DFT results

HSEsol predicts that ordered CdAs0.75P1.25 [P1, #1] (remark: doubtful: it includes the strain energy of another functional's geometry) has a ΔE_mix vs. Pna21 CdP2 and Pna21 CdAs2 of 20.49 meV/atom. DFT (r2SCAN) predicts that the neutral point defect V_In (site 4 of 4) in AlGa2In4P7 [R3m, #160] (relative to the pure elements, supercell of 42 atoms) has a ΔEf of 4.34 eV. PBEsol+DMFT gives Al2PdRu [Cmmm, #65] a maximum long-time d-shell magnetic moment in the paramagnetic phase of 0.059 μB, a max. d-shell μ_inst of 1.345 μB and a quasiparticle mass renormalization of 1.037. optB86b-vdW gives a neutral K vacancy in KInO2 [R-3m] (28-atom cell, from the pure elements) (remark: doubtful: it includes the strain energy of another functional's geometry) a ΔEf of 3.66 eV. hybrid DFT (HSE06) gives the (11-20) surface of HfZrAsP [P-3m1] (3.7 Å film) a calculated band gap of 0.00 eV. HISS predicts that the PPdSc(10-10) surface [P-62m, #189] (slab thickness = 5.7 Å) has a vacuum work function of 3.12 eV. hybrid DFT (HSE06) predicts that the RhZn4Zr5(110) surface [P4/mmm, #123] (slab thickness = 4.7 Å) has a calculated band gap of 0.00 eV. hybrid DFT (HSE06) gives the point defect Zn_In in AlInMg4Pt2 [P-6m2, #187] (substituted fraction x = 1/4) (remark: doubtful: it includes the strain energy of another functional's geometry) a substitution energy of 0.04 eV. hybrid DFT (HSE06) predicts that the CrRuTa6(100) surface [I4/mmm, #139] (slab thickness = 4.5 Å) has a vacuum work function of 4.61 eV. OFR2 gives Ti2RhPtGa2 [P-6m2] a D(E) averaged from about 0.4 eV below to about 0.4 eV above EF of 0.611 states/eV per atom. DFT (PBEsol) gives the point defect Ag_Zn in ilmenite-type O3SiZn (substituted fraction x = 1/8) a total spin magnetic moment of the cell of 1 μB and a maximum local spin moment of 0.434 μB. DFT (r2SCAN) gives the point defect Mg_Ag in a sheet of Ag2Br6Tc (substituted fraction x = 1/8) a D(E) averaged from about 0.4 eV below to about 0.4 eV above EF of 0.819 states/eV per atom. r2SCAN+D3(BJ) gives AuF12Sb2 [P-1, #2] (remark: doubtful: a missing or small moment may come from starting with too little spin, or none) a D(E) averaged from about 0.4 eV below to about 0.4 eV above EF of 0.181 states/eV per atom. DFT (PBEsol) gives a (010) film of Fe2Zr3Si4 (about 8 Å thick (on the ordered crystal's own axes)) a vacuum work function of 4.42 eV. DFT (r2SCAN) gives the neutral point defect C_i in GeZr [Cmcm, #63] (supercell size: 24 atoms) a D(E) averaged from about 0.4 eV below to about 0.4 eV above EF of 0.372 states/eV per atom. DFT (PBEsol) predicts that the point defect Ga_Si (4-fold site) in Au4MgSi3Sr2 [P-4m2, #115] (substituted fraction x = 1/12) has a D(E) averaged from about 0.4 eV below to about 0.4 eV above EF of 0.406 states/eV per atom. vdW-DF-C09 gives the neutral point defect V_Sn (site 2 of 2) in Se8Sn3Ta [P-3m1, #164] (relative to the pure elements, supercell of 36 atoms) (remark: doubtful: it includes the strain energy of another functional's geometry) a ΔEf of 4.13 eV. optB88-vdW gives the point defect Ag_Cd in CdCuNaS2 [P3m1, #156] (substituted fraction x = 1/9) (remark: doubtful: it includes the strain energy of another functional's geometry) a substitution energy of 0.70 eV. r2SCAN+rVV10 predicts that the neutral point defect N_i in Al3Co6Ni2Rh [Fmmm, #69] (supercell size: 36 atoms) has a D(E) averaged from about 0.4 eV below to about 0.4 eV above EF of 0.713 states/eV per atom, a spin polarization ratio near the Fermi energy of -52.63 %, a total spin magnetic moment of the cell of 33.55 μB and a maximum local spin moment of 1.930 μB. hybrid DFT (HSE06) gives the RuV11(001) surface [Immm, #71] (slab thickness = 18.7 Å) a D(E) averaged from about 0.2 eV below to about 0.2 eV above EF of 0.893 states/eV per atom. DFT (r2SCAN) gives the point defect Ag_Zn in Al2GeN4Zn [I-42m, #121] (substituted fraction x = 1/5) a substitution energy of 3.92 eV. r2SCAN+SOC gives the Hf2N7Nb3Zr2(001) surface [C2/m, #12] (slab thickness = 14.0 Å) (remark: doubtful: it includes the strain energy of another functional's geometry) a surface energy of 2.14 J/m^2. SOGGA11 gives LuO12Sb5Te [P1, #1] (remark: doubtful) a hole effective mass mh* harmonically averaged over directions of 4.039 m0. DFT (r2SCAN) gives Ca5MgSTe5 [Cm, #8] a density ρ of 4.113 g/cm³, an avg. NN distance rNN of 2.951 Å, a cell length a of 7.662 Å, a cell length b of 13.15 Å, a c lattice constant of 7.646 Å and a conventional unit-cell parameter β of 110.3 °.